formula, space group, case, functional, remark, result
anti-Ruddlesden–Popper Ca4Bi2O, -, "N-for-O substitution, 1/5 substitution", LDA, doubtful: it includes the strain energy of another functional's geometry, ΔE_sub 4.02 eV
K-Mg-Bi compound KMg4Bi3, "P4/mmm, No. 123", "neutral native Mg interstitial, 32 atoms per supercell, pure elements as reference", AM05, doubtful: it includes the strain energy of another functional's geometry, formation energy 0.67 eV
Ba8N4BrClI2, "P2/m, No. 10", -, SevenNet-0 (machine-learned potential), -, atomic volume 30.9 Å^3/atom
vanadium ruthenium telluride VRuTe3, "R-3, No. 148", -, r²SCAN, -, density of states within about 0.4 eV of the Fermi energy 0.686 states/eV per atom; degree of spin polarisation around E_F 33.50 %; Voigt–Reuss–Hill shear modulus 26.40 GPa; Young's modulus (Voigt–Reuss–Hill average) 68.69 GPa; C11 94.45 GPa; C12 53.43 GPa
Ag-Al compound Ag3Al, "P-6m2, No. 187", -, AM05, -, density of states within about 0.2 eV of the Fermi energy 0.195 states/eV per atom
Ca-Au-Ag-Al compound Ca2Au4AgAl3, "P-4m2, No. 115", "neutral Ca vacancy, cell size N_atoms = 30", HSE06, -, density of states within about 0.4 eV of the Fermi energy 0.353 states/eV per atom
francium cadmium telluride Fr2CdTe2, "Ibam, No. 72", "Cu-for-Cd substitution, 1/6 substitution", r²SCAN50, -, calculated E_gap (HOMO-LUMO) 4.058 eV; net spin magnetic moment per cell 1 μ_B; largest local magnetic moment (spin contribution) 0.696 μ_B
Nb-Ru-Rh-Al compound NbRuRhAl, "P4mm, No. 99", "(110) slab, d_slab = 4.2 Å", r²SCAN+SOC, -, work function φ 4.54 eV
TiPd5Cu2, I4/mmm, -, PET-MAD-S 1.6 (machine-learned potential), -, lowest zone-centre optic mode frequency (negative when imaginary) 100.9 cm^-1
magnesium titanium oxide MgTi3O6, "R-3, No. 148", -, r²SCAN, -, atomic volume 10.7 Å^3/atom
V8Ga4BC3, "R3m, No. 160", -, MS-B86bl, doubtful: it includes the strain energy of another functional's geometry, formation energy per atom -0.51 eV/atom
Sr-Mg-Zn compound Sr2MgZn, "P4/mmm, No. 123", "(110) slab, d_slab = 5.5 Å", LDA, doubtful, density of states within about 0.2 eV of the Fermi energy 0.862 states/eV per atom
Ba3BiAsS8, "P3m1, No. 156", -, r²SCAN, -, formation energy per atom -1.18 eV/atom
Ag-Cu compound AgCu2, "Fd-3m, No. 227", "In-for-Ag substitution, 1/8 substitution", r²SCAN+SOC, -, density of states within about 0.4 eV of the Fermi energy 0.314 states/eV per atom
KScSe2, P-3m1, "(11-20) surface, 13.7 Å film", WC, -, VBM depth below vacuum 4.38 eV
CsICl6, R-3m, "(11-20) surface, 20.0 Å film", mBEEF, doubtful: it includes the strain energy of another functional's geometry, surface energy σ 0.06 J/m²
KBa4Bi3O, I4/mcm, -, HSE06, -, calculated largest eigenvalue gap in the neighborhood of the Fermi level 1.218 eV; calculated E_gap (HOMO-LUMO) 1.218 eV
zirconium tantalum nitride ZrTaN3, "Pnma, No. 62", "Ru-for-Ta substitution, 1/8 substitution", PBEsol, -, ΔE_sub 4.98 eV
MoRu3Si2, -, "(110) film, about 8 Å thick (on the ordered crystal's own axes)", rev-vdW-DF2, -, calculated E_g 0.00 eV
perovskite KFeF3, -, "Ba-for-K substitution, 1/8 substitution", r²SCAN+rVV10, -, degree of spin polarisation around E_F -99.88 %; net spin magnetic moment per cell 31 μ_B; largest local magnetic moment (spin contribution) 3.489 μ_B
RuIrO4, I41md, "(110) surface, 8.9 Å film", LDA, doubtful: it includes the strain energy of another functional's geometry, surface energy σ 2.55 J/m²
iron cobalt antimonide FeCoSb4, "P2/m, No. 10", "(110) slab, d_slab = 11.2 Å", PBEsol, -, nearest-neighbor distance averaged over all atoms 2.463 Å; slab thickness d between the centres of the outermost atoms 9.249 Å; shortest interatomic distance 2.425 Å
Zr6AlO, R-3, "(11-20) surface, 4.2 Å film", r²SCAN, -, work function φ 3.52 eV
HfSnGe2O8, "Imm2, No. 44", -, r²SCAN, -, formation energy per atom -2.24 eV/atom
Nb-Pt compound Nb8Pt, -, "(110) surface slab, thickness ~14 Å, Ti replacing the outermost Nb atoms", HSE06, -, work function φ 4.51 eV
francium gold bromide Fr5AuBr4, "I4/mmm, No. 139", -, PBEsol, without LO-TO splitting, ω_max(Γ) 85 cm^-1
Rh-Co-Ga compound RhCo4Ga5, "P4/mmm, No. 123", -, r²SCAN, doubtful, formation energy per atom -0.29 eV/atom
Ca-Sn-Bi compound CaSn2Bi2, "R-3m, No. 166", "(10-11) slab, d_slab = 7.7 Å", PBEsol, doubtful, density of states within about 0.2 eV of the Fermi energy 0.457 states/eV per atom
Mo-Ru-Al compound MoRuAl4, "Cmmm, No. 65", "(010) slab, d_slab = 16.9 Å", vdW-DF-cx, -, work function φ 3.66 eV
scandium iron arsenide ScFe4As2, "P42/mnm, No. 136", "(001) slab, d_slab = 9.3 Å", CHGNet 0.3.0 (machine-learned potential), -, surface energy σ 0.93 J/m²
Ga4Se3S, "Cm, No. 8", "2D form, 2-layer", rev-vdW-DF2, doubtful, CBM depth below vacuum 4.37 eV
Heusler TiFe2Al, -, -, PBEsol+DMFT, -, maximum dynamically screened moment of a d shell in the paramagnetic state 0.423 μ_B; instantaneous d-shell moment (maximum over sites) 1.720 μ_B; m*/m_band 1.509